Simulation summary

pristine MgO(100), ordered monolayer of the thiol C12H26S (R-SH → RS* + H*, R = dodecyl, H* on a surface anion) / BEEF-vdW on rev-vdW-DF2 geometries (remark: not checked against measurements; a small difference, which magnifies errors; at one density or more, protons moved, so the layer isn't quite the equation's product) / ΔE$_{rxn}$ per additional molecule for a coverage change from 3.25 to 3.79 nm⁻² (exothermic if negative) -1.4 eV / ΔE$_{rxn}$ per additional molecule for a coverage change from 3.79 to 4.55 nm⁻² (exothermic if negative) -0.6 eV
cleavage of adsorbed cyclo[CH(SiCl$_2$)CHCHCHCH] into adsorbed cyclopentadienyl and adsorbed SiCl$_2$ on the Si-terminated Mo$_5$Si$_3$(110) surface / RPBE//rev-vdW-DF2 / E$_{TS}$ − E$_{IS}$, with the adsorbed reactant as initial state 0.83 eV
Ga substituted at the Cu position in non-crystalline Cu$_{50}$Ta$_{50}$, unweighted average over sites / PBEsol on r2SCAN geometries (remark: not checked against measurements; a learned potential made the glass; only 2 sites gave a value; sites were chosen for an easy hop of the host's atom) / vacancy binding energy, E$_b$, with a neighbouring Cu vacancy (positive if attractive) 0.17 eV / activation barrier for a jump into an adjacent vacant Cu site 0.63 eV
V_O carrying 2 extra H atoms near the SiO$_2$/GaN(1$\bar{1}$00) heterointerface, 0.7 Å into the a-SiO$_2$ from interface 1 / DFT-r2SCAN (remark: one site in one model; not checked against measurements) / binding energy (positive if bound) relative to 2 separate atoms of interstitial H 4.6 Å into the amorphous SiO2 (Fermi level at the CBM of GaN) 1.24 eV
near-interfacial O_i defect in an a-Al$_2$O$_3$/a-In$_3$GaZn$_2$O$_8$ stack, 1.3 Å from interface 1 in a-Al$_2$O$_3$, bonded to 2 O for q = +2 and to 3 Al for q = -2 / DFT-HSE06 (remark: one site in one model; includes a wider rearrangement of the stack; the defect moves or rebonds away from this site; not converged with the cell's size; its depth differs with its charge; this method missed its lab check; includes rebonding) / ΔQ between the relaxed geometries of charge states 0 and -2 23.0 amu^½ Å
amorphous indium gallium zinc oxide with an atomic ratio of In:Ga:Zn = 1:1:2, Ga atom (bonded to 4 O; 3.29 Å from the defect) at interstitial H (charge -1; as H on metal; nearest metals Ga at 1.7 Å, In at 1.9 Å, Zn at 2.8 Å, Zn at 2.9 Å and Zn at 3.2 Å) / DFT-r2SCAN (remark: not checked against measurements; a learned potential made the glass; usually not the lowest form at this charge; without the cell's charged background, about 0.2 eV higher per unit of positive charge; with the core hole its sign may differ) / initial-state chemical shift of the Ga 1s binding energy from its mean in the defect-free film -0.03 eV / initial-state chemical shift of the Ga 1s XPS binding energy from the same atom's defect-free value -0.07 eV
amorphous oxide of Ga and Zn in the atomic ratio 1:5, O atom (bonded to 4 Zn; 3.36 Å from the defect) at an O vacancy holding one H (charge +1; as H on metal; the missing O was bonded to 1 Ga and 3 Zn; nearest metals Zn at 1.9 Å, Ga at 2.0 Å, Zn at 2.0 Å, Zn at 2.4 Å and Zn at 3.1 Å) / LAK on r2SCAN geometries (remark: such values missed their lab check; a learned potential made the glass) / C_Q(¹⁷O) -1.12 MHz
dissociation of aqueous [Au(C$_3$H$_3$O$_4$)(H$_2$O)] into H⁺ and [Au(C$_3$H$_3$O$_4$)(OH)]⁻, ligand, in any protonation state: malonate / PBE0-D3(BJ)/SMD//B3LYP-D4 with no outer waters and a literature proton hydration energy (remark: the same calculation in ωB97M-V/SMD missed its lab check; the method's mean absolute error on like measurements is 4.1 log units) / ionisation constant pKa at 25 °C 5.1
Si substituting for Mo at the coincidence interface of tetragonal MoSi$_2$(110) with bilayer graphene, 0.71 nm² per antisite atom, surface-cell ratio 4:13, rotation angle 13.9°, 2.1% and 1.8% strain applied to graphene / RPBE+D4 (remark: not checked against measurements; an idealized interface, with no sites tried inside the graphene) / energy of the solute at its most stable segregation site minus that on a substitutional site in bulk MoSi$_2$ -3.83 eV
amorphous indium gallium zinc oxide with an atomic ratio of In:Ga:Zn = 2:3:1, Ga atom (bonded to 5 O; 3.89 Å from the defect) at an O vacancy with one H 5.5 Å away (charge +1; as H on metal; the missing O was bonded to 1 In and 2 Ga; the metals nearest to the vacant site are Ga at 1.8 Å, Ga at 2.1 Å, In at 2.3 Å, Ga at 2.8 Å and Ga at 3.3 Å) / LAK on r2SCAN geometries (remark: such values missed their lab check; a learned potential made the glass) / C_Q (e²qQ/h) of ⁷¹Ga 20.5 MHz
tetragonal ZrSiO$_4$ in I4$_1$/amd, tetragonal, Sr at the Zr position (SrZr), μ$_i$ = μ$_i$(pure element) for every species / rev-vdW-DF2 with HSE06 band edges (remark: not checked against measurements) / defect formation enthalpy with the Fermi energy at midgap 4.36 eV / thermodynamically stable charge state at E$_F$ = E$_{VBM}$ + E$_g$/2 -2 e
clean ZrN(100) surface after uptake of 4.8 O atoms/nm², reaction O(g) → O(surface), A = 0.84 nm² per surface cell / r2SCAN+rVV10 (remark: not checked against measurements; a rebuilt layer, which a real surface needn't reach) / integral reaction energy at this coverage, averaged from zero coverage -7.14 eV
MoCl$_4$ on Si-precovered Mo(321) (5.4 Si/nm²), lateral cell area: 1.11 nm² / optB88-vdW//rev-vdW-DF2 (remark: the same calculation in rev-vdW-DF2 missed its lab check on clean surfaces; it may split as it lands; an adsorbed state may be short-lived) / change in E$_{ads}$ with respect to the pristine surface (positive = less strongly bound) 2.20 eV
gaseous BCl2(OtBu), name: (tert-butoxy)dichloroborane / G0W0@ωB97X-D3(BJ)//ωB97X-D3(BJ) / IE of occupied level 13, numbered from the top with degenerate levels merged 16.2 eV / IE of occupied level 14, numbered from the top with degenerate levels merged 17.3 eV
cubic C in Fd$\bar{3}$m, cubic, Mg interstitial defect (Mg$_\text{i}$), q = -2, without phonon-carrier scattering / HSE06 (partly with r2SCAN force constants) + T-matrix and Boltzmann transport (remark: the same calculation in r2SCAN missed its lab check on dopants that give free carriers; rough, as it's largely extrapolated to long waves; from a small supercell, whose images affect the defect strongly) / κ$_{ph}$ (T = 300 K, n$_{def}$ = 1 × 10²¹ cm⁻³) 174 W/(m K)
zinc-blende SiGe in F-43m, C on Si's site next to a vacancy of Ge, an ordered alloy, net spin 1 μB at charge -1 and 0 μB at charge -2 / DFT-HSE06 (remark: the same atoms are lower as another defect) / mass-weighted atomic displacement between the relaxed -1 and -2 charge states 1.60 amu^½ Å / peak atomic displacement for the -1/-2 charge-state pair 0.21 Å
clean Ta(110), surface Ta atom (bonded to 2 H and 10 Ta; level with the adsorbate-free surface's top heavy atom; one of 2 alike) beside reacted AsH3 (split into As (on Ta) and 3 × H (on Ta)), adsorbed at a surface density of 0.81 × 10¹⁴ per cm² / PBEsol ΔSCF on r2SCAN+rVV10 geometries (remark: its lab check passed, but had no case like this; other products may be lower) / Ta 4f7/2 core-level binding energy relative to E$_F$ (calibrated against one experimental peak) 21.99 eV / ΔE$_B$(Ta 4f7/2) relative to the substrate line 0.43 eV
cubic GaP in F$\bar{4}$3m, cubic, P knock-on, PKA bonded to 4 Ga, 144-atom supercell, 0 K, recoil along [-0.08 -1 -0.75], 33° from the direction to a bonded neighbor, impact parameter 0.6 Å relative to the P atom 3.8 Å ahead / r2SCAN molecular dynamics / peak kinetic energy of the most energetic secondary recoil for a primary recoil of 6.91 eV 1.7 eV / peak kinetic energy of the most energetic secondary recoil for a primary recoil of 9.95 eV 2.3 eV / peak kinetic energy of the most energetic secondary recoil for a primary recoil of 11.9 eV 2.7 eV / peak kinetic energy of the most energetic secondary recoil for a primary recoil of 14.3 eV 3.1 eV / peak kinetic energy of the most energetic secondary recoil for a primary recoil of 17.2 eV 3.5 eV / peak kinetic energy of the most energetic secondary recoil for a primary recoil of 18.8 eV 3.8 eV
wurtzite GaN in P63mc, Al on Ga's site next to a vacancy of Ga, net spin 2 μB at charge -1 and 1 μB at charge -2 / HISS (remark: such values missed their lab check) / vertical optical emission energy, conduction band to defect, charge -1 before capture 1.10 eV / vertical photoionization energy for electron emission from charge state -2 2.52 eV / vertical emission energy for recombination of a valence band hole with the defect in charge state -2 1.54 eV / vertical photoionization energy for hole emission from charge state -1 2.96 eV
monoclinic ZrO2 in P21/c, Ga on Zr's site, net spin 2 μB at charge +1 and 1 μB at charge 0, in a metastable form at charge +1 / DFT-HSE06 (remark: the same atoms are lower as another defect; such values missed their lab check) / energy of the effective phonon mode at charge +1, 1D configuration coordinate for the +1/0 transition 31 meV / relaxation energy in charge state 0, from the equilibrium geometry of charge state +1 1.23 eV / S$_{HR}$ in charge state 0, from the geometry of charge state +1 30 / energy of the effective phonon mode at charge 0, 1D configuration coordinate for the +1/0 transition 36 meV / emission linewidth at 0 K for electron capture by the +1 charge state 0.57 eV
HfZrO4 in Pc, F on O's site next to interstitial H, on the O site with 1 Hf + 2 Zr neighbours at a mean 2.11 Å, net spin 1 μB at charge +1 and 0 μB at charge 0, in a metastable form at charge 0 / HISS (remark: one charge is never the lowest (negative U)) / mass-weighted atomic displacement between the relaxed +1 and 0 charge states 4.95 amu^½ Å / peak atomic displacement for the +1/0 charge-state pair 0.50 Å
antipolar orthorhombic (Pbca) Hf0.5Zr0.5O2 with uncompensated vacancies on 3.12% of the O sites, clamped to the polar phase's (001) plane at -2% biaxial strain, in its own lowest orientation, one quasi-random Hf16Zr16O62 cell / DFT (LDA) (remark: not checked against measurements) / min(a$_{pc}$, b$_{pc}$, c$_{pc}$) 4.898 Å / intermediate pseudocubic lattice parameter 5.091 Å / longest edge of the pseudocubic cell 5.192 Å
isolated (11$\bar{2}$0)-oriented La$_2$O$_3$ film with 8 cation layers, taken from the hexagonal P-3m1 structure, hkl in the 3.9 × 3.9 × 6.1 Å cell setting, 4 H$_2$O/41 Å² adsorbed on each face / r2SCAN+rVV10 (remark: not checked against measurements; some molecules are loosely bound and turn easily; sensitive to the arrangement of H) / relative change in interlayer spacing from the bulk value for cation layers 7 and 8 (layer 1 at the face with the higher vacuum level) 3.8 %
sinoite (Si$_2$N$_2$O), P at the Si position paired with B at the Si position (PSi–BSi), charge +1, spin 1/2, about C1 symmetry, nucleus: Si with 1 O at 1.60 Å and 3 N at 1.70 to 1.81 Å, 1.81 Å from the atom with the most spin / DFT-HSE06 (remark: not fully relaxed; the isotropic part lacks core polarization) / smallest-magnitude principal value of the ²⁹Si hyperfine tensor 26.9 MHz / middle principal silicon-29 HFC value by magnitude 27.4 MHz / silicon-29 hyperfine interaction along the principal axis of strongest coupling 28.2 MHz
F$_2$ adsorbed on amorphous HfO$_2$ with 6.7 F per nm², adsorbed as the whole molecule, 0.84 per square nanometre / r2SCAN+rVV10 (remark: not checked against measurements; partly dissociated, with a bond stretched by over 18%; one small patch, and a learned potential made the glass; the surface is metastable, as it has a lower form; at best metastable, as a reacted form is lower in r2SCAN+rVV10) / adsorption energy (negative if bound) -0.50 eV
cubic Y$_2$O$_3$, H interstitial defect paired with F at the O position (H$_\text{i}$–F$_\text{O}$), charge 0, C1 symmetry, local vibrational mode: the 3rd highest of 3 / HSE06 at r2SCAN's lattice / harmonic vibrational frequency (80-site supercell, single k-point) 972 cm^-1
hexagonal TiB$_2$ in P6/mmm, hexagonal, F hopping between interstitial positions, (001) in-plane, fastest direction overall, F$_2$ gas at 1 bar, extrapolated from infinite dilution assuming no compound forms / r2SCAN + harmonic transition-state theory (remark: not checked against measurements) / base-10 logarithm of the permeability in atoms per meter per second at 100 °C -49.1 / base-10 logarithm of the permeability in atoms per meter per second at 400 °C -19.2 / base-10 logarithm of the permeability in atoms per meter per second at 800 °C -5.3
amorphous indium gallium zinc oxide with an atomic ratio of In:Ga:Zn = 10:1:1, Ga atom (neighbours O at 1.91, 1.92, 1.99, 2.00 and 2.02 Å; nearest metal In at 3.01 Å), defect-free quenched configuration #6 / HSE06 ΔSCF on r2SCAN geometries (remark: not checked against measurements; a learned potential made the glass) / Ga 2p core-level binding energy shift relative to the Ga average in the defect-free film -0.01 eV
gas-phase F/N(CH$_3$)$_2$ exchange between InF$_3$ and Al(N(CH$_3$)$_2$)3 yielding In(N(CH$_3$)$_2$)F$_2$ and Al(N(CH$_3$)$_2$)2F / ωB97X-D3(BJ) / entropy of reaction at 298 K and 1 bar 30.7 J/(mol K) / ZPE contribution to the enthalpy of reaction 0.2 kJ mol⁻¹
interstitial H near the interface of amorphous Al2O3 on amorphous Si3N4, 2.4 Å into the amorphous Si3N4 from interface 2, bonded to 1 N at charge +1, bonded to 1 Si at charge -1, Fermi level at the VBM of amorphous Si3N4, against H2 molecules / DFT-r2SCAN (remark: one site in one model; not converged with the cell's size; not checked against measurements) / ΔH$_f$ (q = -1) 1.11 eV
polar Pca2₁ orthorhombic Hf$_{0.5}$Zr$_{0.5}$O$_2$, ε$_{xx}$ = ε$_{yy}$ = +2% referred to the polar phase's (011) plane, this phase's own lowest-energy orientation, one SQS realization, Hf$_{16}$Zr$_{16}$O$_{64}$ / HSE06 on r2SCAN+rVV10 geometries (remark: not checked against measurements) / ΔE relative to the polar Pca2_1 film 0.0 meV per formula unit
zinc-blende InP, Hf hopping between interstitial positions, path: the lowest for long-range travel, charge +2 / DFT-r2SCAN (remark: this method missed its lab check) / migration barrier at a hydrostatic volumetric strain of -1.5% 1.286 eV / migration barrier at a hydrostatic volumetric strain of +1.5% 1.340 eV / diffusion barrier with -2% equibiaxial strain applied in the (001) plane (most favourable orientation) 1.266 eV / diffusion barrier with +2% equibiaxial strain applied in the (001) plane (most favourable orientation) 1.322 eV / migration energy at -1% strain under uniaxial stress along [110], most favorable orientation 1.316 eV / migration energy at +1% strain under uniaxial stress along [110], most favorable orientation 1.317 eV